{"compound": "thermal atomic layer deposition of Pt on Pt(111) using Pt(CH3)2(CO)2, HI and H2, pulsed in that order", "system": "doses: 10 Pa for 2 s then 100 Pa for 10 s then 100 Pa for 10 s, with 5 s purges", "method": "a mean-field microkinetic model on r2SCAN+rVV10//rev-vdW-DF2 (worse than guessing on published processes)", "remark": "this model missed its lab check; the model has no sink for the precursor's carbon, so any that stays limits growth; saturation is unsure, as dense layers rebuild the surface; self-limited growth", "net Pt growth per cycle (100 °C) [atoms/nm²]": 7.3, "net Pt growth per cycle (200 °C) [atoms/nm²]": 9.6, "net Pt growth per cycle (300 °C) [atoms/nm²]": 7.0, "net Pt growth per cycle (400 °C) [atoms/nm²]": 5.4}
{"compound": "thermal ALD of PtSi on Si-terminated PtSi(011) (axes b < a < c) from Pt(CH3)2(CO)2, then SiH3N(CH3)2", "system": "doses: 10 Pa for 2 s then 100 Pa for 10 s, with 5 s purges", "method": "a mean-field microkinetic model on r2SCAN+rVV10//rev-vdW-DF2 (worse than guessing on published processes)", "remark": "this model missed its lab check; growth from the precursor alone may be false; the model has no sink for the precursor's carbon, so any that stays limits growth; saturation is unsure, as dense layers rebuild the surface; no growth of PtSi, with solid SiO2 favoured; that may be false, as this functional puts deposition too far uphill", "net Pt growth per cycle (200 °C) [atoms/nm²]": 0.00, "net Si growth per cycle (200 °C) [atoms/nm²]": 0.00}